Computed values

* Bi2OSe2 (space group P4/nmm): r2SCAN+rVV10 m_e* 0.22 m₀
* La2Ag2Si3 (space group Cmcm): r2SCAN meta-GGA theoretical energy gap 0.00 eV
* Cs3TmY2Te6 (space group C2/m): HSE06 hybrid DFT (remark: 4f levels left out) theoretical E_g (direct) 2.59 eV, theoretical SOC-corrected band gap 1.65 eV, theoretical minimum direct band gap with spin-orbit coupling 2.45 eV
* Yb4Os7Ge6 (space group Im-3m): r2SCAN meta-GGA g(E_F) 0.77 per eV per atom
* BaCuCrTe3 (space group P21/m): HSE06 hybrid DFT theoretical E_g (direct) 0.58 eV
* Ba2MgZn4In3 (space group P-4m2): r2SCAN meta-GGA per-atom electron population of the occupied Ba(5p) states 6.0, occupied Ba 5p band center relative to the Fermi level -13.59 eV, per-atom electron population of the occupied Zn(3d) states 10, occupied Zn 3d band center relative to the Fermi level -7.28 eV, per-atom electron population of the occupied In(5s) states 1.6, occupied In 5s band center relative to the Fermi level -5.39 eV
* C4H6ClCuN10 (space group P2/c): HSE06 hybrid DFT theoretical E_g (direct) 1.40 eV, theoretical SOC-corrected band gap 1.40 eV
* ordered Cs0.5K0.5PbCl3 (space group R3): r2SCAN+rVV10 valence-band hole effective mass within the ab plane 0.43 m₀, effective mass of holes in the c direction 0.48 m₀
* Pb2InAlS5 (space group Cmc2_1): r2SCAN meta-GGA modulus of the aluminum nuclear quadrupole coupling e²Qq/h 4.68 MHz, highest zero-field quadrupole resonance frequency of the Al nuclei 1.34 MHz
* Ca4Ag2ZnGa (space group R-3m): r2SCAN meta-GGA mean Bader atomic volume of calcium 15.1 Å3, mean Bader atomic volume of silver 34.7 Å3, mean Bader atomic volume of zinc 32.1 Å3, mean Bader atomic volume of gallium 35.8 Å3
* ordered ZnW0.5Mo0.5O3 (space group P2_1/c): r2SCAN+U shifted to the HSE06 gap refractive index (589 nm, nearly ⊥ ab plane) 2.41, refractive index n at 7° from [100] (λ = 589 nm) 3.08, refractive index along the b axis at 589 nm 3.12
* ordered SnAs0.8P0.2 (space group I4/mmm): r2SCAN meta-GGA density of states at the Fermi level with spin-orbit coupling 0.32 per eV per atom
* KYCu2O4 (space group P4/mmm): r2SCAN+U per-atom electron population of the occupied K(3p) states 5.9, K 3p-band center vs. VBM (occupied states) -12.61 eV, per-atom electron population of the occupied Y(4d) states 1.2, Y 4d-band center vs. VBM (occupied states) -3.22 eV, per-atom electron population of the occupied Cu(3d) states 9.2, Cu 3d-band center vs. VBM (occupied states) -4.03 eV
* La2RhPdGe4 (space group Amm2): r2SCAN meta-GGA stiffness coefficient c44 52.0 GPa, stiffness coefficient c55 48.2 GPa, stiffness coefficient c66 33.2 GPa
* Ti3NbV2(PO4)6 (space group R3): r2SCAN+U bulk/shear modulus ratio 2.33, longitudinal acoustic velocity 8.00 km s⁻¹, transverse speed of sound 4.18 km s⁻¹, mean sound speed 4.67 km s⁻¹, θ_D 598 K, minimum lattice contribution to the thermal conductivity 1.7 W/m-K
* Mg4Rh2GaSi (space group P-6m2): r2SCAN meta-GGA per-atom electron population of the occupied Si(3p) states 3.4, occupied Si 3p band center relative to the Fermi level -3.23 eV
* Au4GaSn (space group Cmc21): r2SCAN meta-GGA bare conduction-electron plasma energy E_p 5.76 eV, lowest bare plasma energy over all polarisations 5.47 eV, lowest-energy plasmon 10.77 eV, LSPR quality factor −ε′/ε″ (λ = 633 nm) 1.3, opaque-surface solar absorptance α_sol 21 %, luminous transmittance T_lum for a 10 nm thin film 22 %
* Sr2MnNi3As4 (space group P-4m2): r2SCAN meta-GGA formation energy from the elements -0.74 eV per atom
* LiLa2NbO6 (space group P21/c): r2SCAN meta-GGA per-atom electron population of the occupied La(5d) states 1.1, La 5d-band center vs. VBM (occupied states) -2.23 eV, per-atom electron population of the occupied La(4f) states 0.2, La 4f-band center vs. VBM (occupied states) -1.26 eV, per-atom electron population of the occupied Nb(4d) states 2.5, Nb 4d-band center vs. VBM (occupied states) -3.18 eV
* Rb2MgH2F2 (space group I4/mmm): r2SCAN meta-GGA valence-band hole effective mass within the ab plane 1.1 m₀
* Ti3InC2 (space group P63/mmc): r2SCAN meta-GGA mean atomic volume 13.4 Å3/atom
* SrMoON2 (space group P1): r2SCAN meta-GGA bulk elastic modulus 124 GPa
* ScZr2Sb (space group Cmcm), 121Sb Mössbauer spectroscopy: r2SCAN meta-GGA isomeric shift of Sb referred to InSb 2.03 mm/s, electric quadrupole interaction parameter eQV_zz for antimony 0.96 mm/s, EFG tensor eigenvalue V_zz for Sb -2.20 ×10²¹ V/m², asymmetry parameter of the electric field gradient at Sb 0.17
* CsSrUBr6 (space group P-31c): r2SCAN+U mean atomic volume 45.7 Å3/atom
* Na2Si3O7·H2O (space group P2_1/c): HSE06 hybrid DFT theoretical E_g (direct) 6.46 eV, theoretical SOC-corrected band gap 6.42 eV
* Sc2Mn3Ru (space group C2/m): r2SCAN meta-GGA volume dependence of the magnetic moment, ∂ln m/∂ln V 1.09, K 94.6 GPa
* ordered Hf0.5Zr0.5C (space group R-3m): r2SCAN meta-GGA modulus of the zirconium nuclear quadrupole coupling e²Qq/h 0.540 MHz, highest zero-field quadrupole resonance frequency of the Zr nuclei 0.162 MHz, EFG tensor eigenvalue V_zz for C 0.00 ×10²¹ V/m²
* K3Sc3ZrTe8 (space group R-3m): r2SCAN+rVV10 mean Bader atomic volume of potassium 22.5 Å3, mean Bader atomic volume of scandium 11.8 Å3, mean Bader atomic volume of zirconium 15.3 Å3, mean Bader atomic volume of tellurium 47.1 Å3
* LaGaBi2 (space group P6/mmm): r2SCAN+rVV10 mean Bader atomic volume of lanthanum 24.0 Å3, mean Bader atomic volume of gallium 20.3 Å3, mean Bader atomic volume of bismuth 36.3 Å3
* Ni3CuO (space group Pm-3m): r2SCAN meta-GGA net spin moment 0.00 μB per atom
* Sc6PtTe2 (space group P-62m): r2SCAN meta-GGA net spin moment 0.06 μB per atom
* SrMgCr(PO4)2 (space group P-1): r2SCAN+U electron DOS effective mass 14 m₀, effective density of states at the conduction band edge at 300 K 1.3e+21 cm^-3, energy difference from the first conduction band to the next with the same spin 0.43 eV, m_h* 11 m₀, valence-band density-of-states effective mass 12 m₀, effective density of states for holes at T = 300 K 1e+21 cm^-3